1. HfFeGa in Amm2: r2SCAN volume 15.4 Å³/atom
2. LaAuTe in P4/nmm: r2SCAN+rVV10 volume 28.8 Å³/atom
3. La₂Rh₃CuSi₄ in P4̄m2, no. 115: r2SCAN volume 17.6 Å³/atom
4. Ba₃Pt₂Ga₄ in C2/m, no. 12: r2SCAN volume 26.5 Å³/atom